Calculations on a (001)-oriented polar orthorhombic ZrO₂ film (space group Pca2_1) between two short-circuited RuAl(110) electrodes (8-cation-layer monodomain film, abrupt interfaces, CsCl-type RuAl electrodes strained to match, cubic fluorite as the polarization reference) with r2SCAN+rVV10 (remark: this method missed its lab check; includes any change in the interface's bonding) yield a change in the interfacial barrier E_C − E_F on ferroelectric switching (P away from minus toward the electrode) of -0.18 eV, a Δφ_Bn on switching P from pointing toward the electrode to pointing away from it, scaled to the thick-film limit of -0.16 eV and a λ_eff of the electrode/film interface of -0.013 angstrom. With RPBE ΔSCF on r2SCAN+rVV10 geometries, we obtain for an O atom (bonded to Mo, and to 2 Ru of the surface) of intact adsorbed MoO2Cl2 on Ru(0001) surface with a 1/4 ML p(2×2) oxygen adlayer in hcp hollow sites (adsorption density 0.99 nm⁻²) (remark: not checked against measurements; at best metastable, as a reacted form is lower) a BE(O 1s) + Φ(adsorbate-free surface) − BE(O 1s, O bonded to Mo in MoO₂Cl₂ gas) of -3.33 eV. With HSE06//r2SCAN+rVV10, we obtain for Si(100)-(2×1), with one H on each dimer atom, after adsorbing 0.8 HF per nm² (1.18 nm² cell) (remark: a rebuilt layer, which a real surface needn't reach; r2SCAN+rVV10 missed its lab check on level shifts) a vacuum level offset between the modified and unmodified surfaces (modified minus unmodified), referenced to the bulk-like region of the slab of 0.17 eV. With r2SCAN ΔSCF on r2SCAN+rVV10 geometries, we obtain for an N atom (in C9H17N2O3Zr; bonded to 2 C and Zr, and to Zr of the surface; one of 2 alike) of the adsorbed product of the step O-Zr(C5H5)(NMe2)2* + O3 → O-Zr(NMe2)2(C5H5O3)* (earlier: ZrCp(NMe2)3 binds at O-H and loses NMe2 as HNMe2) on hydroxylated m-ZrO₂(1̄11) at a bridging OH coverage of 4.5 nm⁻² (adsorption density 0.75 nm⁻²) (remark: not checked against measurements; the product may have lower forms) a N 1s binding energy shift with respect to N bound to 2 C and one Zr in gas-phase CpZr(NMe2)3 of -0.35 eV, an initial-state part of the N 1s shift (relative to N bonded to 2 C and Zr in gaseous ZrCp(NMe2)3) of 0.66 eV and a final-state (screening) part of the N 1s shift (relative to N bonded to 2 C and Zr in gaseous ZrCp(NMe2)3) of -1.01 eV. With HSE06 hybrid DFT, we obtain for ZrNi2Al5 [I4/mmm] (remark: not checked against measurements) a ballistic conductance per unit area across the (001) plane of 0.317 ×10¹⁵ S/m², a ballistic conductance per unit area across the (100) plane of 0.511 ×10¹⁵ S/m², a ballistic conductance per unit area across the (110) plane of 0.518 ×10¹⁵ S/m², a ballistic conductance per unit area across the (101) plane of 0.499 ×10¹⁵ S/m², a ballistic conductance per unit area across the (111) plane of 0.512 ×10¹⁵ S/m² and a ⟨G/A⟩ in the ballistic limit, averaged over all plane normals of 0.452 ×10¹⁵ S/m². Calculations on an ordered monolayer of the phosphonic acid C10H6F17O3P (R-PO(OH)2 → RPO3H* + H*, R = 1H,1H,2H,2H-perfluorodecyl, H* on a surface anion) on bare monoclinic HfO2(001) with optB88-vdW on rev-vdW-DF2 geometries (remark: not checked against measurements; a small difference, which magnifies errors; at one density or more, includes a rearrangement of the surface; at one density or more, protons moved, so the layer isn't quite the equation's product) yield a reaction energy ΔE_r per molecule inserted into the monolayer (from 2.53 to 3.79 molecules/nm², negative if downhill) of -4.3 eV. Calculations on the reaction Ti(CH3NCH2)(N(CH3)2)* → Ti(N(CH3)2)* + CH3NCH2* on Al-terminated Al3Ti(110) with harmonic transition-state theory on optB88-vdW//rev-vdW-DF2 (remark: the same calculation in rev-vdW-DF2 missed its lab check on barriers; the program warned about an electronic state) yield a log10(k_1/s⁻¹), forward step, T = 200 °C of -4.0, a log10(k_1/s⁻¹), forward step, T = 300 °C of -1.0, a log10(k_1/s⁻¹), forward step, T = 400 °C of 1.0 and a log10 of the backward rate constant in site⁻¹ s⁻¹ at 300 °C and unit coverages of 10.2. Calculations on O on C's site next to a vacancy of Si in 3C-SiC [F-43m] (3C polytype, charge 0, spin 1, about C3v symmetry, nucleus: C with 4 Si at 1.88 to 1.91 Å, 2.98 Å from the atom with the most spin, mean of 3 alike) with DD-PBE0 on HSE06 geometries yield a carbon-13 contact hyperfine coupling of 5.43 MHz, an axial component b of the carbon-13 hyperfine tensor (A∥ = a + 2b) of 1.44 MHz and an atomic spin population (Voronoi partitioning) of 0.025 electrons.